Computed values

RPBE//rev-vdW-DF2 gives the reaction MoCl5* + Si* → MoCl4* + SiCl* on Mo(321) (remark: the barrier may be far too high, as the path may not begin at the reactant's lowest pose; only an estimate, as no saddle converged) a reaction barrier referenced to the separately adsorbed reactants of 2.07 eV. RPBE//rev-vdW-DF2 predicts that the reaction Ru(dmbd)* + O* → Ru* + CH3C(CH2)C(CH2)(CH3)O* on Ru(0001) (dmbd: 2,3-dimethylbutadiene) (remark: the saddle is only one stage's, and another may be higher; DFT didn't follow the whole path) has a reaction barrier referenced to the separately adsorbed reactants of 3.24 eV. RPBE//rev-vdW-DF2 predicts that the reaction Rh(Me-amd)* + O* → Rh(CH3NC(CH3)NCH2)* + OH* on Rh(111) (Me-amd: N,N'-dimethylacetamidinate) has a reaction barrier referenced to the separately adsorbed reactants of 1.45 eV. rev-vdW-DF2 gives the surface reaction TaI5_ads + H_ads → TaI4_ads + HI_ads on Si-terminated TaSi2(10-12) (remark: this method missed its lab check; the barrier may be far too high, as the path may not begin at the reactant's lowest pose; only an estimate, as no saddle converged) a reaction barrier referenced to the separately adsorbed reactants of 2.38 eV. rev-vdW-DF2 gives the step in which adsorbed CNC(CH3)NCHO and adsorbed O react to give adsorbed CNC(CH3)NCO and adsorbed OH on Ir(111) (remark: this method missed its lab check) a reaction barrier referenced to the separately adsorbed reactants of 2.23 eV. rev-vdW-DF2 predicts that the Ti(NH2)Cl4 + H → Ti(NH2)Cl3 + HCl reaction with all species adsorbed on N/Ti-terminated TiN(100) (remark: this method missed its lab check; only an estimate, as no saddle converged; a reactant or product has no intact minimum) has a reaction barrier referenced to the separately adsorbed reactants of 1.56 eV. rev-vdW-DF2 predicts that the reaction Rh(Me-amd)(CO)2* + H* → Rh(CO)2* + HMe-amd* on Al/Rh-terminated RhAl(110) (HMe-amd: N,N'-dimethylacetamidine, Me-amd: N,N'-dimethylacetamidinate) (remark: this method missed its lab check; the saddle is only one stage's, and another may be higher; DFT didn't follow the whole path) has a reaction barrier referenced to the separately adsorbed reactants of 1.17 eV. r²SCAN+rVV10//rev-vdW-DF2 predicts that the reaction AlH(CH3)2Cl* + TaCl4* → Ta(CH3)Cl4* + AlH(CH3)Cl* on the Al-terminated Al3Ta(110) surface (remark: the same calculation in rev-vdW-DF2 missed its lab check; the program warned about an electronic state; the saddle is only one stage's, and another may be higher; the barrier may be too low, as DFT didn't follow the whole path; DFT didn't follow the whole path) has a reaction barrier referenced to the separately adsorbed reactants of 1.90 eV.